DFT results

According to r²SCAN, Ni substituting for Al at the unstable stacking fault for [001] slip on the (110) plane of ruthenium monoaluminide in Pm-3m, #221 (remark: not checked against measurements; the reference site may not be converged; this method probably overstates the magnetism; the straight path's top, though a path that relaxes sideways is lower) has an E_seg at the site nearest the fault plane, negative for binding of 0.619 eV and a segregation energy at the lowest-energy site near the fault (negative = bound) of 0.026 eV. At the r²SCAN level, an O atom (bonded to 3 In and 1 Zn; to 3 In without the defect; 2.26 Å from the defect) at an O vacancy (charge +2; the missing O was bonded to 2 In and 1 Zn; nearest metals In at 2.1 Å, Zn at 2.2 Å, In at 2.6 Å, In at 3.3 Å and In at 3.4 Å) in amorphous oxide with a metal composition of In:Ga:Zn = 10:1:1 (remark: such values missed their lab check; a learned potential made the glass; the sign means little, as η is near 1) shows a ¹⁷O quadrupolar coupling constant C_Q of 2.60 MHz and an asymmetry parameter η of the electric field gradient tensor of 0.96. According to r2SCAN+rVV10, the reaction [C2H5O]* + Ru(EtCp)2 → EtCp* + [C2H5O]Ru(EtCp) (Ru(EtCp)2 = bis(ethylcyclopentadienyl)ruthenium) at a full inhibitor layer of ethanol (bound by EtOH + OH* → C2H5O* + H2O; 4.7 per nm²) on amorphous Ta2O5 with 4.7 OH per nm² (1.27 nm² cell) (remark: not checked against measurements; from a constrained structure, not a true saddle; one patch of a glass that a learned potential made; the products lie above the transition state; the slab has a lower form) has a transition-state energy referenced to the reactants at infinite separation of 2.07 eV. At the ωB97M-V/SMD//B3LYP-D4 with 12 explicit outer waters level, the aqueous equilibrium [Cd(H2O)7]²⁺ + H2PO4⁻ ⇌ [Cd(H2PO4)(H2O)5]⁺ + 2 H2O (ligand, in any protonation state: phosphate) (remark: this method missed its lab check; the method's mean absolute error on like measurements is 1.8 log units) shows a log10 of the association constant at 25 °C of 2.0 and a standard Gibbs free energy change for the reaction at 25 °C of -11.5 kJ mol⁻¹.